Computed values

Q: What does HISS give for O-site N with added H close to the a-SiO2/a-InGaZnO4 interface (6.5 Å deep in a-InGaZnO4, measured from interface 1) (remark: one site in one model; a metastable level in HSE06; the passivant doesn't stay bonded at the defect; includes a wider rearrangement of the stack; an unsure charge correction; the same calculation in HSE06 missed its lab check)?
A: The transition level above valence band of amorphous InGaZnO4 (+2/+1) is 2.53 eV.

Q: What does HISS give for a-Al2O3/a-InGaZnO4 interface with a nearby oxygen vacancy (0.4 Å deep in a-Al2O3, measured from interface 2) (remark: one site in one model; one charge is only metastable; the defect moves or rebonds away from this site; an unsure charge correction; a lower structure may be missing; the same calculation in HSE06 missed its lab check)?
A: The transition level above valence band of amorphous InGaZnO4 (+2/+1) is 6.03 eV.

Task: estimate the TASK result for In_Hf near the a-HfO2/a-InGaZnO4 interface (layer: amorphous HfO2, distance from interface 1: 2.1 Å, bonded atoms: 7 O) (remark: one site in one model; a metastable level in HSE06; the same calculation in HSE06 missed its lab check).
Answer: transition level above valence band of amorphous InGaZnO4 (0/-1) 0.49 eV